Computed values

At the transition-state theory on rev-vdW-DF2//r2SCAN+rVV10 level, tricarbonyl(cycloheptatriene)molybdenum adsorbed on a full inhibitor layer of trimethoxy(propyl)silane (bound by Si(nPr)(OMe)3 + H* → SiC5H13O2* + CH4O; 2.8 per nm²), less one molecule per cell, on amorphous SiO2 with 4.1 OH per nm² (1.45 nm² cell, gas at 10 Pa) (remark: not checked against measurements; one patch of a glass that a learned potential made; the slab has a lower form; with estimated vibrations) shows a log10(equilibrium coverage) of the molecularly adsorbed species at 250 °C, as a fraction of sites and with reactions neglected of -6.5.